Ga2Ge2In2SeTe5 (space group Amm2, no. 38) was studied in r2SCAN meta-GGA, where its enthalpy of formation equals -0.2 eV/atom.

CaFH2Rb (space group P4/mmm, no. 123) was studied in PET-MAD-S 1.6+D3(BJ) (machine-learned potential), where its bulk modulus B equals 33 GPa.